Computed values

La2(CO3)3 (No. 38) by DFT (PBE) -> volume 15.8 Å³ per atom